First-principles data

At the HSE06 level, Pd2VTiSi4 (P4/mmm) shows a volume of 13.6 Å³/atom.

At the r2SCAN level, PdNi2S4 (Cmmm) (under 3 GPa) shows a volume of 15.1 Å³/atom.

At the HSE06+BSE level, Mg3Zn2O5 (I4/mmm) (+3.6% shear strain between [001] and [100]) shows a refractive index at 589 nm with excitons of 1.926.

According to SevenNet-0 (machine-learned potential), LiKMoO4 (I-4) has a bulk modulus of 24 GPa.

According to rev-vdW-DF2, InLuS2 (P63/mmc) (using the ScInS2 cell parameters) has a calculated smallest direct gap of 1.801 eV.

At the PBEsol+DMFT level, Pd3NiRu4P4 (P-43m) shows a largest lasting moment of a d shell in the paramagnet of 0.081 μB, a largest instantaneous moment of a d shell of 1.496 μB and a mass enhancement of the quasiparticles of 1.164.

At the MACE-MPA-0 (machine-learned potential) level, InGa5Al2O12 (P1) shows a bulk modulus of 171 GPa.

At the PET-OMat-S (machine-learned potential) level, Pd5LiAs (P4/mmm) shows a volume of 15.7 Å³/atom.

At the r2SCAN+D3(BJ) level, InZr2 (P63/mmc) shows a volume of 22.0 Å³/atom.

According to Stillinger-Weber (force field), Zn4SSe2Te (Cm) has a shear modulus (Hill average) of 33.48 GPa, a Young's modulus (Hill average) of 88.06 GPa, a Poisson's ratio (Hill average) of 0.315, a longitudinal speed of sound in a polycrystal of 4.930 km/s, a transverse speed of sound in a polycrystal of 2.561 km/s and an elastic Debye temperature of 297.7 K.

At the PBEsol level, RbCsHOCl (P1) (remark: without LO-TO splitting) shows a top optical phonon of 3645 cm-1.

According to HSE12s, Pt3Ag2Cu (P-3m1) (-2% uniaxial strain along [11-20]) has a volume of 15.1 Å³/atom.

At the PBEsol level, Al7P6As (R3m) shows a hole mass (harmonic mean over directions) of 0.398 m_e, a shear modulus (Hill average) of 44.76 GPa, a Young's modulus (Hill average) of 114.2 GPa, an elastic constant C11 of 153.1 GPa and an elastic constant C12 of 55.17 GPa.

At the PBEsol level, InRh2Ba (R-3m) shows a resistivity times mean free path, ρλ (mean over directions) of 15.71 10⁻¹⁶ Ω m², a resistivity times mean free path, ρλ (in the basal plane) of 11.61 10⁻¹⁶ Ω m², a resistivity times mean free path, ρλ (along c) of 53.71 10⁻¹⁶ Ω m², a Poisson's ratio (Hill average) of 0.322, a longitudinal speed of sound in a polycrystal of 3.730 km/s and a transverse speed of sound in a polycrystal of 1.913 km/s.

According to MACE-MPA-0 (machine-learned potential), CrHf2N3 (Immm) has a bulk modulus of 217 GPa.

According to r2SCAN, NbZrN2 (P4/mmm) has a density of states within about 0.2 eV of the Fermi level of 0.442 states/eV per atom and a mean Fermi velocity of 8.415 10⁵ m/s.

According to LDA, Al2GaN2Sb (Cm) has a density of states within about 0.2 eV of the Fermi level of 0.167 states/eV per atom.

At the LDA level, Rb5NaO2Te (P4/mmm) shows a mean electron mass of 0.33 m_e.

According to HISS, TaVCu6Zn4 (I4/mmm) (remark: doubtful: it relaxed to a cell whose proportions differ from the given one's by over 8%) has a volume of 13.1 Å³/atom.

At the r2SCAN level, RhYH6 (R-3m) shows an elastic Debye temperature of 509.7 K.

According to BLYP+SOC, Co6Ti4ScLu (I4/mmm) has a net moment of 0.32 μB/atom.

At the r2SCAN level, AlZnNb4N2 (P-6m2) shows a density of 7.301 g/cm³, a mean distance to the nearest neighbour of 2.347 Å, a lattice constant a of 3.007 Å, a lattice constant c of 14.29 Å and a mean distance from the Nb site to its 3 nearest neighbours of 2.184 Å.

At the r2SCAN level, GaPOSe2S (P1) shows a density of 3.680 g/cm³, a mean distance to the nearest neighbour of 1.913 Å, a lattice constant a of 5.283 Å, a lattice constant b of 5.839 Å, a lattice constant c of 5.921 Å and a mean distance from S to its 2 nearest neighbours of 2.176 Å.

At the WC level, AuRhLa2 (R3m) shows a volume of 26.9 Å³/atom.